Calculations on a ($\bar{1}$11) slab of triclinic Na$_{12}$Nb$_4$O$_{17}$ in P1 with r²SCAN yield a surface energy γ of 0.38 J m-2.

With r²SCAN, we obtain for monoclinic Sc$_6$Pa$_2$C$_7$ in C2/m (remark: the magnetic order is undecided) a net magnetic moment μ of 0.01 Bohr magnetons per atom.

Calculations on CsNa2CuAg2Sb2 in C2/m with QSGW yield a smallest direct gap from quasiparticle self-consistent GW of 1.40 eV.

Calculations on hexagonal RuCoNb in P6$_3$/mmc with r²SCAN yield a net magnetic moment μ of 0.00 Bohr magnetons per atom.